1. bowieite (Rh2S3), (010)-oriented surface, 8.9 Å thick layer: MACE-MPA-0 (machine-learned potential) E_surf 0.8 J/m2
2. cubic HgF2, (110)-oriented surface, 21.5 Å thick layer: r2SCAN+SOC (remark: doubtful: it includes the strain energy of another functional's geometry) E_surf 0.5 J/m2
3. trigonal NiPt2Ru3 (No. 156), (11-20)-oriented surface, 5.4 Å thick layer: HSE06 hybrid DFT (remark: doubtful: it includes the strain energy of another functional's geometry) E_surf 2.7 J/m2
4. cubic InAgAuCa (No. 216), (110)-oriented surface, 9.8 Å thick layer: r2SCAN meta-GGA E_surf 0.7 J/m2
5. trigonal TiZrHf2N4 (No. 156), (11-20)-oriented surface, 6.2 Å thick layer: HSE06 hybrid DFT (remark: doubtful: it includes the strain energy of another functional's geometry) E_surf 2.5 J/m2
6. rhombohedral AlAgS2 (No. 166), (10-10)-oriented surface, 10.1 Å thick layer: r2SCAN+D3(BJ) E_surf 1.3 J/m2
7. rhombohedral Bi2SbTe (No. 166), (11-20)-oriented surface, 6.9 Å thick layer: DFT (PBEsol) E_surf 0.5 J/m2
8. tetragonal Zn2CdSTe2 (No. 119), (100)-oriented surface, 8.4 Å thick layer: r2SCAN meta-GGA E_surf 0.3 J/m2
9. Ti3AgTe6 (R-3), (11-20) surface, 9.8 Å film: N12 (remark: doubtful: it includes the strain energy of another functional's geometry) E_surf 0.4 J/m2
10. PtSbSe (Pmn21), (110) surface, 9.6 Å film: PET-OMat-S (machine-learned potential) E_surf 0.4 J/m2
11. CaAu2GaAl (I-4m2), (100) surface, 8.3 Å film: r2SCAN+SOC (remark: doubtful: it includes the strain energy of another functional's geometry) E_surf 1.0 J/m2
12. monoclinic SnIn2Au3 (No. 11), (010)-oriented surface, 7.7 Å thick layer: r2SCAN meta-GGA (remark: doubtful: it includes the strain energy of another functional's geometry) E_surf 0.6 J/m2
13. tetragonal Au2Ca2Ba (No. 139), (100)-oriented surface, 9.6 Å thick layer: HSE06 hybrid DFT (remark: doubtful: it includes the strain energy of another functional's geometry) E_surf 0.5 J/m2
14. orthorhombic AlGa2Ca (No. 62), (001)-oriented surface, 16.7 Å thick layer: BEEF-vdW (remark: doubtful: it includes the strain energy of another functional's geometry) E_surf 0.9 J/m2
15. tetragonal Ga4In4Mg (No. 139), (001)-oriented surface, 4.7 Å thick layer: r2SCAN meta-GGA (remark: doubtful: it includes the strain energy of another functional's geometry) E_surf 0.4 J/m2
16. orthorhombic SnCaO3 (No. 62), (100)-oriented surface, 5.7 Å thick layer: DFT (PBEsol) E_surf 1.2 J/m2